FeAgK₂Cl₆ (space group P2₁/c) by r²SCAN+U+rVV10 → average K Bader charge 0.87 e, average Ag Bader charge 0.67 e, average Fe Bader charge 1.66 e, average Cl Bader charge -0.68 e